Simulation summary

Crystal; Symmetry; Case; observed; Theory; Remark; Result
ordered Mg₀.₆Zn₀.₄O; No. 12; V_O× defect (next to 3 Mg and 3 Zn), 30-atom cell, μi = μi(pure element); -; SevenNet-0 (machine-learned potential); -; formation energy 5.5 eV
SrZrAs₂; No. 166; V_Zr× defect, 28-atom cell, μi = μi(pure element); -; PET-OMAD-S (machine-learned potential); -; formation energy 6.2 eV
PbTe; -; (001) film, about 10 Å thick; -; HSE; -; calculated smallest direct gap 1.224 eV
La₂LuScO₆; No. 156; -; -; GGA-PBEsol; -; "density 7.132 g/cm³; mean distance to the nearest neighbour 2.217 Å; lattice constant a 3.707 Å; lattice constant c 11.62 Å; mean distance from Lu to its 4 nearest neighbours 2.149 Å; mean distance from Sc to its 4 nearest neighbours 2.116 Å"
Ca6N2AsP; Pmn21; -; -; GGA-PBE; -; calculated band gap 1.0 eV
BiSb; P21/m; (010) surface, 13.4 Å film; -; LAK; -; work function 4.0 eV
Ga2TeSe; P63mc; sheet, 3 layers; -; PBE+D3(BJ); doubtful; electron affinity 3.9 eV
ordered Mg₀.₂Cd₀.₂Zn₀.₆Se; No. 44; V_Se× defect (site 2 of 5), 30-atom cell, μi = μi(pure element); -; SevenNet-l3i5 (machine-learned potential); -; formation energy 3.6 eV
MgMnS₂; No. 8; (0 1 0) surface plane, film 7.3 angstroms in thickness; -; SCAN; "not the ground state; doubtful: it includes the strain energy of another functional's geometry"; surface energy 0.6 J/m²
WSTe; P63mc; sheet, 3 layers; -; r²SCAN; doubtful; work function 3.1 eV
bcc Fe; Im-3m; (001) surface, 12.7 Å film; Fe (Im-3m): mean surface energy 1.95 J/m²; GGA-PBE; -; surface energy 2.5 J/m²
Ti3CN2; Immm; (001) surface, 13.5 Å film; -; r²SCAN; -; work function 2.8 eV